DFT results

The reaction Mo(CO)6 → Mo(CO)5* + CO at a full inhibitor layer of pivalic acid (bound by tBuCOOH + OH* → C5H9O2* + H2O; 3.6 per nm²), less one molecule per cell, on OH-terminated amorphous Al2O3 (7.2 OH nm⁻²) (slab cell with a surface area of 1.11 nm²) was studied in optB88-vdW//r2SCAN+rVV10 (remark: not checked against measurements; one patch of a glass that a learned potential made; the slab has a lower form), where its transition-state energy (relative to the separated reactants) equals 1.18 eV, its activation barrier (from the adsorbed state) equals 1.89 eV, its reaction energy (from the separated reactants to the adsorbed products) equals 1.11 eV and its reaction energy (from the separated reactants to the separated products) equals 1.00 eV. Within HSE06-D3(BJ)//r2SCAN+rVV10, the reaction O-H* + Ru(tmm)(CO)3 → O-Ru(CO)3(tmm·H)* (Ru(tmm)(CO)3 = tricarbonyl(trimethylenemethane)ruthenium) at a full inhibitor layer of acetylacetone (enol) (bound by Hacac + OH* → C5H7O2* + H2O; 3.3 per nm²) on amorphous HfO2 with 6.7 OH per nm² (1.19 nm² cell) (remark: not checked against measurements; a higher saddle may lie on the way; a surface atom is drawn up, over an unknown barrier; an unconfirmed saddle; one patch of a glass that a learned potential made) is found to have a transition-state energy (relative to the separated reactants) of 2.57 eV, an activation barrier (from the adsorbed state) of 3.15 eV and a shift of the transition-state energy by the inhibitor (inhibited less uninhibited surface, each at its best site) of 2.18 eV. Within rev-vdW-DF2//r2SCAN+rVV10, the reaction [CHO2]* + Mo(CO)6 → [CHO2]Mo(CO)5* + CO at a full inhibitor layer of HCOOH (bound by HCOOH + NH2* → CHO2* + NH3; 4.3 per nm²) on non-crystalline Si3N4 with 4.3 surface NH2 and 4.3 surface NH per square nanometer (slab cell with a surface area of 1.16 nm²) (remark: not checked against measurements; an unconfirmed saddle; its edge-sharing tetrahedra may be unusually reactive; one patch of a glass that a learned potential made; the slab has a lower form) is found to have a transition-state energy (relative to the separated reactants) of 0.91 eV and an activation barrier (from the adsorbed state) of 1.37 eV. The etch step I(g) → I (on its neighbour Si), with the surface's Si-Si parted (the first reaction of I• near the Si-Si chain bond of (*Si)(*SiH)2SiI) on Si(110) with every top Si atom bearing a single H (A = 1.25 nm² per surface cell) was studied in HSE06-D3(BJ)//r2SCAN+rVV10 (remark: this method missed its lab check on barriers; a barrierless path may exist; another bond may react more easily; semilocal DFT tends to lower or remove radicals' barriers; without the halogen atom's spin-orbit coupling), where its transition-state energy (relative to the separated reactants) equals -0.30 eV. The reaction HfCl4 → HfCl3* + Cl* at a full inhibitor layer of 2,2,6,6-tetramethyl-3,5-heptanedione (enol) (bound by Hthd → C11H19O2* + ½ H2; 1.9 per nm²) on bare Ru(0001) (1.57 nm² cell) was studied in rev-vdW-DF2//r2SCAN+rVV10 (remark: not checked against measurements; a higher saddle may lie on the way; other bonds change too; the inhibitors move aside, over an unknown barrier), where its transition-state energy (relative to the separated reactants) equals -1.94 eV and its shift of the transition-state energy by the inhibitor (inhibited less uninhibited surface, each at its best site) equals 0.38 eV. Within rev-vdW-DF2 on r2SCAN+rVV10 geometries, the reaction Si-CH3 + NH3 → Si-NH2 + CH4 of one molecule with one Si-CH3 bond in hydrogenated amorphous silicon carbide (a-SiC:H, 42 at.% H, Si40C44H60 cell) (attack at Si in 4-fold C coordination, breaking a typical 1.88 Å bond to C, which has 3 H and 1 Si nearest neighbors and bond angles of 106°, 108° and 120° with that bond) (remark: barely checked against measurements; the glass is a bond-switching model; probably about 0.2 eV too low, to judge by coupled cluster on molecules) is found to have a transition-state energy (relative to the free gas and the empty glass) of 2.48 eV and an activation barrier (from the molecule's lowest state beside the bond) of 2.40 eV. Within rev-vdW-DF2//r2SCAN+rVV10, the reaction [C4H9O3P]H* + MoCl5 → [C4H9O3P]MoCl4* + HCl at a full inhibitor layer of butylphosphonic acid (bound by BuPO3H2 + OH* → PC4H10O3* + H2O; 1.4 per nm²), less one molecule per cell, on native oxide of tungsten, modeled as amorphous WO3 with 4.1 OH per nm² (slab cell with a surface area of 1.46 nm²) (remark: not checked against measurements; from a constrained structure, not a true saddle; one patch of a glass that a learned potential made; the true top may be higher) is found to have a transition-state energy (relative to the separated reactants) of -0.22 eV and an activation barrier (from the adsorbed state) of 0.57 eV. Within optB88-vdW//r2SCAN+rVV10, the reaction Ru(C6H6)(chd) → Ru(C6H6)* + chd (Ru(C6H6)(chd) = (benzene)(1,3-cyclohexadiene)ruthenium) at a full inhibitor layer of acetic acid (bound by AcOH + OH* → C2H3O2* + H2O; 3.4 per nm²), less one molecule per cell, on OH-terminated amorphous SiO2 (4.1 OH nm⁻²) (slab cell with a surface area of 1.45 nm²) (remark: not checked against measurements; from a constrained structure, not a true saddle; one patch of a glass that a learned potential made; the constraint may raise the top; the slab has a lower form; the true top may be higher) is found to have a transition-state energy (relative to the separated reactants) of 1.99 eV, an activation barrier (from the adsorbed state) of 2.91 eV and a shift of the transition-state energy by the inhibitor (inhibited less uninhibited surface, each at its best site) of 1.65 eV. The reaction [C4H7O]* + Hf(MeCp)2Me(OMe) → Me* + [C4H7O]Hf(MeCp)2(OMe)* (Hf(MeCp)2Me(OMe) = methoxo(methyl)bis(methylcyclopentadienyl)hafnium) at a full inhibitor layer of butanal (bound by butanal → C4H7O* + ½ H2; 4.0 per nm²), less one molecule per cell, on bare W(110) (1.48 nm² cell) was studied in optB88-vdW//r2SCAN+rVV10 (remark: not checked against measurements; from a constrained structure, not a true saddle), where its transition-state energy (relative to the separated reactants) equals 0.03 eV and its activation barrier (from the adsorbed state) equals 1.35 eV. The reaction Ru(dmbd)(CO)3 → Ru(dmbd)(CO)2* + CO* (Ru(dmbd)(CO)3 = tricarbonyl(2,3-dimethylbutadiene)ruthenium) at a full inhibitor layer of trimethoxy(propyl)silane (bound by Si(nPr)(OMe)3 → SiC5H13O2* + CH3O*; 1.7 per nm²) on bare TiN(100) (1.78 nm² cell) was studied in rev-vdW-DF2//r2SCAN+rVV10 (remark: not checked against measurements; an unconfirmed saddle), where its transition-state energy (relative to the separated reactants) equals 1.16 eV and its shift of the transition-state energy by the inhibitor (inhibited less uninhibited surface, each at its best site) equals 1.72 eV. The reaction O-[C3H9Si]* + HfCl4 → O-HfCl3* + [C3H9Si]Cl at a full inhibitor layer of (dimethylamino)trimethylsilane (bound by SiMe3(NMe2) + H* → SiC3H9* + C2H7N; 3.4 per nm²), less one molecule per cell, on OH-terminated amorphous InGaZnO4 (6.9 OH nm⁻²) (slab cell with a surface area of 1.16 nm²) was studied in optB88-vdW//r2SCAN+rVV10 (remark: not checked against measurements; one patch of a glass that a learned potential made; the slab has a lower form), where its transition-state energy (relative to the separated reactants) equals 0.47 eV, its activation barrier (from the adsorbed state) equals 1.13 eV and its reaction energy (from the separated reactants to the adsorbed products) equals -1.04 eV. Within r2SCAN+rVV10, the reaction MoCl5 → MoCl4* + Cl* at a full inhibitor layer of CF3COOH (bound by CF3COOH → C2OF3* + O* + ½ H2; 3.9 per nm²), less one molecule per cell, on bare Mo(110) (1.54 nm² cell) (remark: not checked against measurements; from a constrained structure, not a true saddle; the inhibitors move aside, over an unknown barrier) is found to have a transition-state energy (relative to the separated reactants) of -2.13 eV and an activation barrier (from the adsorbed state) of 0.38 eV. The reaction Si-C + HF → Si-F + H-C of one molecule with one Si-C bond in organosilicate glass (SiCOH) with 25% of its bridges as Si-CH2-Si (Si32C16O48H32 model) (for one representative 1.85 Å Si–C bond, attacked Si coordinated by 2 O and 2 C, leaving C by 2 H and 2 Si, at 105°, 109° and 118° to the breaking bond) was studied in PBE0-D3(BJ) on r2SCAN+rVV10 geometries (remark: barely checked against measurements; the glass is a bond-switching model; probably about 0.2 eV too low, to judge by coupled cluster on molecules), where its transition-state energy (relative to the free gas and the empty glass) equals 1.68 eV and its activation barrier (from the molecule's lowest state beside the bond) equals 2.13 eV. The reaction AlMe2(OiPr) → AlMe(OiPr)* + Me* (AlMe2(OiPr) = isopropoxodimethylaluminium) at a full inhibitor layer of butanethiol (bound by BuSH → C4H9S* + ½ H2; 6.1 per nm²) on bare Cu(111) (1.48 nm² cell) was studied in rev-vdW-DF2//r2SCAN+rVV10 (remark: not checked against measurements; from a constrained structure, not a true saddle; the inhibitors move aside, over an unknown barrier), where its transition-state energy (relative to the separated reactants) equals 4.50 eV, its activation barrier (from the adsorbed state) equals 4.85 eV and its shift of the transition-state energy by the inhibitor (inhibited less uninhibited surface, each at its best site) equals 5.24 eV. The reaction Si-CH3 + HBr → Si-Br + CH4 of one molecule with one Si-CH3 bond in organosilicate glass (SiCOH) with two methyl groups to three Si (modelled as Si27C18O45H54) (at one 1.83 Å bond picked as typical, with the attacked Si bonded to 3 O and 1 C, and the leaving C to 3 H and 1 Si at angles of 109°, 110° and 113° to the bond) was studied in rev-vdW-DF2 on r2SCAN+rVV10 geometries (remark: barely checked against measurements; the glass is a bond-switching model; other bonds change too; probably about 0.2 eV too low, to judge by coupled cluster on molecules), where its transition-state energy (relative to the free gas and the empty glass) equals 1.57 eV and its activation barrier (from the molecule's lowest state beside the bond) equals 1.97 eV.